Calculated properties

- marcasite FeTe2, (001) facet, d_slab = 7.7 Å: PBEsol mean distance to the nearest neighbour 2.428 Å, distance between the film's outermost nuclei 5.735 Å, shortest distance between two atoms 2.403 Å
- tetragonal ThHfSi2O8 (I-4m2), (100) facet, d_slab = 6.9 Å: r2SCAN mean distance to the nearest neighbour 1.726 Å, distance between the film's outermost nuclei 5.922 Å, shortest distance between two atoms 1.592 Å
- Heusler Co2FeGe (Fm-3m), (110) facet, d_slab = 4.0 Å: PBEsol mean distance to the nearest neighbour 2.354 Å, distance between the film's outermost nuclei 2.259 Å, shortest distance between two atoms 2.328 Å
- monoclinic TiW2ZrC4 (C2/m), (010) facet, d_slab = 6.2 Å: PBE mean distance to the nearest neighbour 2.074 Å, distance between the film's outermost nuclei 4.754 Å, shortest distance between two atoms 1.979 Å